{"formula": "BiGeS4", "sg": "C2/c", "xc": "r²SCAN+rVV10", "net magnetization [μB per atom]": 0.00}
{"formula": "BaMnNi2AlAs2", "sg": "I4/mmm", "xc": "DFT-r2SCAN", "net magnetization [μB per atom]": 0.00}
{"formula": "Zr2AuIn2", "sg": "P4_2/mmc", "xc": "DFT-r2SCAN", "net magnetization [μB per atom]": 0.00}
{"formula": "Zr3Be4B4", "sg": "I4/mmm", "xc": "DFT-r2SCAN", "net magnetization [μB per atom]": 0.00}
{"formula": "Cs8TeS", "sg": "Fm-3m", "xc": "r²SCAN+rVV10", "net magnetization [μB per atom]": 0.00}
{"formula": "Mn3MoO6", "sg": "R3", "xc": "DFT-HSE06", "net magnetization [μB per atom]": 0.00}
{"formula": "TiW2O6", "sg": "P-1", "xc": "r²SCAN+U", "net magnetization [μB per atom]": 0.00}
{"formula": "MoGeBi", "sg": "Ama2", "xc": "r²SCAN+rVV10", "net magnetization [μB per atom]": 0.00}
{"formula": "LiAgAl2Te4", "sg": "Pm", "xc": "r²SCAN+rVV10", "net magnetization [μB per atom]": 0.00}
{"formula": "CrGe4", "sg": "Cmmm", "xc": "DFT-r2SCAN", "net magnetization [μB per atom]": 0.00}
{"formula": "Ag2ScRuO5", "sg": "I4mm", "xc": "DFT-r2SCAN", "net magnetization [μB per atom]": 0.00}
{"formula": "Mg5Fe3H20", "sg": "I-4", "xc": "DFT-PBEsol", "net magnetization [μB per atom]": 0.00}
{"formula": "CuTiS2", "sg": "R3m", "xc": "r²SCAN+rVV10", "remark": "the magnetic order is undecided", "net magnetization [μB per atom]": 0.07}
{"formula": "LaBiZnO4", "sg": "P212121", "xc": "r²SCAN+rVV10", "net magnetization [μB per atom]": 0.00}
{"formula": "CuMnOSe", "sg": "P2_1/m", "xc": "r²SCAN+rVV10", "remark": "the magnetic order is undecided", "net magnetization [μB per atom]": 0.53}
{"formula": "Er2Fe17H", "sg": "R-3m", "xc": "DFT-r2SCAN", "remark": "4f moments left out", "net magnetization [μB per atom]": 2.17}
{"formula": "Al2ZrN3", "sg": "P63mc", "xc": "DFT-r2SCAN", "net magnetization [μB per atom]": 0.00}
{"formula": "Bi2PdHfO6", "sg": "Pc", "xc": "r²SCAN+rVV10", "net magnetization [μB per atom]": 0.00}
{"formula": "Nb3N4", "sg": "P-3", "xc": "DFT-r2SCAN", "net magnetization [μB per atom]": 0.00}
{"formula": "La4Ni2Ru", "sg": "I-42d", "xc": "DFT-r2SCAN", "net magnetization [μB per atom]": 0.00}
{"formula": "SrSn2Se5", "sg": "P-1", "xc": "DFT-r2SCAN", "net magnetization [μB per atom]": 0.00}
{"formula": "NiCrF7", "sg": "I4/m", "xc": "r²SCAN+U+rVV10", "remark": "the magnetic order is undecided", "net magnetization [μB per atom]": 0.33}
{"formula": "AuSbTe3", "sg": "P-1", "xc": "r²SCAN+rVV10", "net magnetization [μB per atom]": 0.00}
{"formula": "SnTeS4", "sg": "P2/m", "xc": "r²SCAN+rVV10", "net magnetization [μB per atom]": 0.00}
{"formula": "TiO(CO3)", "sg": "P21/c", "xc": "r²SCAN+rVV10", "net magnetization [μB per atom]": 0.00}
{"formula": "Y4Ge", "sg": "P-42_1c", "xc": "DFT-r2SCAN", "net magnetization [μB per atom]": 0.40}
{"formula": "CaAgTe2", "sg": "P21", "xc": "DFT-r2SCAN", "net magnetization [μB per atom]": 0.00}
{"formula": "Cu2Co3O5", "sg": "P-3m1", "xc": "r²SCAN+U", "net magnetization [μB per atom]": 0.00}
{"formula": "Ca2TaTe4", "sg": "P-1", "xc": "DFT-r2SCAN", "net magnetization [μB per atom]": 0.00}
{"formula": "LaW2N3", "sg": "P2/m", "xc": "DFT-r2SCAN", "net magnetization [μB per atom]": 0.00}
{"formula": "HfMoFeCo3Al2", "sg": "Pmm2", "xc": "DFT-PBEsol", "net magnetization [μB per atom]": 0.37}
{"formula": "PdSc2O4", "sg": "Cmce", "xc": "DFT-r2SCAN", "net magnetization [μB per atom]": 0.00}